Calculated properties

compound & symmetry & case & method & remark & result & observed \\
\hline
AlTa$_{6}$GeC$_{4}$ & P$\bar{6}$m2, #187 & - & PET-OMAD-S (machine-learned potential) & - & volume 13.0 Å^3/atom & - \\
AlGaPSb & Pm, #6 & - & DFT-PBE & - & E$_{f}$ -0.29 eV per atom & - \\
Cd₂AsBr & P3m1 & - & PET-OMat-S (machine-learned potential) & - & frequency of the lowest Γ-point optical mode (negative values denote imaginary frequencies) 33.19 1/cm & - \\
HfZr2CrF12 & R-3m & +3.6% biaxial strain in the (0001) plane & DFT-PBEsol & - & out-of-plane strain ε$_{⊥}$ for the (0001) orientation -6.307 % & - \\
LaAlO3 & P63/mmc & - & MACE-MPA-0 (machine-learned potential) & - & E$_{f}$ -3.23 eV per atom & LaAlO3 (perovskite, R-3c): formation enthalpy -1801.6 kJ/mol (298 K) \\
ZnCdS$_{2}$ & P3m1, #156 & +2% uniaxial strain along [0001] & Stillinger-Weber (force field) & - & volume 22.4 Å^3/atom & - \\
PtNi3SiGe3 & Pm & - & DFT (LDA) & doubtful: it includes the strain energy of another functional's geometry & E$_{f}$ -0.46 eV per atom & - \\
Li2AuAgSn2 & P-6m2 & - & DFT-PBE & - & density of states within about 0.2 eV of the Fermi energy 0.258 states/eV per atom & - \\
VHfSe$_{4}$ & P$\bar{3}$m1, #164 & - & DFT-PBE & - & magnetic moment 0.18 μ_B/atom & - \\
Hf$_{2}$LaNaO$_{6}$ & I$\bar{4}$2m, #121 & +2% biaxial strain in the (110) plane & DFT-r2SCAN & - & hole effective mass (harmonic mean over directions) 1.273 m_e; mean in-plane normal stress in the tension-positive convention 7.212 GPa & - \\
Pt$_{3}$IrSi$_{4}$ & Pm, #6 & +1.2% biaxial strain in the (010) plane & DFT-PBE & - & volume 15.2 Å^3/atom & - \\
Cu3Pb & P-6m2 & - & r²SCAN+D3(BJ) & - & theoretical band gap 0.00 eV & - \\
ReMoS$_{2}$Te$_{2}$ & Pm, #6 & at 2 GPa & r²SCAN+rVV10 & doubtful: the average over energy may be far from the value at the Fermi level itself, and can even change the other way & density of states within about 0.4 eV of the Fermi energy 0.198 states/eV per atom & - \\
Zn$_{2}$HfSnO$_{6}$ & P2$_{1}$/c & (010) plane strained biaxially by -1.5% & DFT-PBEsol & - & average electron effective mass 0.27 m_e & - \\
Al$_{6}$CoIr$_{5}$ & Cmmm, #65 & - & PET-OMat-S (machine-learned potential) & - & E$_{f}$ -0.90 eV per atom & - \\
NbLi$_{7}$O$_{6}$ & R3, #146 & +2% biaxial strain in the (0001) plane & vdW-DF-cx & - & hole effective mass (harmonic mean over directions) 1.242 m_e & - \\
PbSi2C2Sn & P3m1 & - & MS2 & - & density of states within about 0.2 eV of the Fermi energy 0.284 states/eV per atom & - \\
NiSi$_{2}$ & Fm$\bar{3}$m, #225 & +3% biaxial strain in the (111) plane & DFT-r2SCAN & - & density of states at the Fermi energy 0.288 states/eV per atom; mean Fermi velocity ⟨v$_{F}$⟩ 6.570 10⁵ m/s; mean in-plane normal stress in the tension-positive convention 8.233 GPa & - \\
HfTiO4 & P-4m2 & on the lattice of HfZrO4 & GW (G₀W₀@LDA) & - & theoretical direct band gap 3.711 eV & - \\
SnSi$_{4}$C$_{5}$ & R3m, #160 & at 12 GPa & DFT-PBE & without LO-TO splitting & top zone-centre optical mode 968 1/cm & - \\
pyrite-type IrO$_{2}$ & - & - & DFT-r2SCAN & - & compression modulus 327 GPa & - \\
ZrCrSb2 & P-3m1 & - & SevenNet-l3i5 (machine-learned potential) & not the ground state & compression modulus 62 GPa & - \\
Al$_{3}$TiO$_{6}$ & R3, #146 & - & vdW-DF-cx & - & volume 9.2 Å^3/atom & - \\
Ag5Zn8 & I-43m & +1.5% uniaxial strain along [111] & DFT-PBEsol & - & a 9.238 angstrom; D$_{calc}$ 8.953 g cm⁻³; average nearest-neighbor distance 2.629 angstrom; minimum first-shell coordination distance d$_{min}$ of Zn 2.606 angstrom; first-shell Zn bond distance (max.) 2.969 angstrom; average Poisson strain -0.573 % & unstrained Ag5Zn8 (gamma-brass type (D8_2), I-43m): a = 9.341 Å \\
NbHfSr$_{2}$O$_{6}$ & P4/mmm, #123 & at 5 GPa & BLYP & - & density of states within about 0.2 eV of the Fermi energy 0.251 states/eV per atom & - \\
AgMo$_{2}$KC$_{2}$ & P$\bar{6}$m2, #187 & - & revTPSS & doubtful: it includes the strain energy of another functional's geometry & E$_{f}$ 0.53 eV per atom & - \\
InSc$_{3}$YN$_{5}$ & Cm, #8 & +3.6% uniaxial strain along [010], other dimensions held & DFT (LDA) & - & average nearest-neighbor distance 2.218 angstrom; minimum first-shell coordination distance d$_{min}$ of In 2.295 angstrom; first-shell In bond distance (max.) 2.413 angstrom & - \\
SnGeSe2 & Pmc21 & +0.5% biaxial strain in the (001) plane & DFT (LDA) & - & hole effective mass (harmonic mean over directions) 0.327 m_e; strain energy per atom 0.346 meV per atom; mean in-plane normal stress in the tension-positive convention 0.459 GPa & - \\
WSSe & R3m & - & GFN1-xTB (tight binding) & - & volume 17.7 Å^3/atom & - \\
Ti$_{4}$CN$_{3}$ & C2/m, #12 & +0.8% uniaxial strain along [100] & DFT-PBEsol & - & volume 9.5 Å^3/atom & - \\
Al$_{3}$Ga$_{5}$P$_{4}$As$_{4}$ & R3m, #160 & - & DFT-PBEsol & - & E$_{f}$ -0.41 eV per atom & - \\
HfWSiPd & Pmmm, #47 & at 5 GPa & DFT-PBE & without LO-TO splitting & top zone-centre optical mode 283 1/cm & - \\